Calculated properties

r2SCAN+rVV10 gives an F atom (bonded to 2 Hf of the surface) of reacted F2 (split into 2 × F (on Hf)) on hydroxylated m-HfO2(-111) termination (per nm²: 2.3 terminal OH, 2.3 μ-OH, 2.3 H2O) (surface concentration Γ = 0.76 nm⁻²) (remark: other products may be lower) a length of the shortest bond from fluorine to surface hafnium of 2.09 Å, a length of the longest bond from fluorine to surface hafnium of 2.33 Å and a vertical distance above the highest heavy atom of the adsorbate-free surface of -0.8 Å.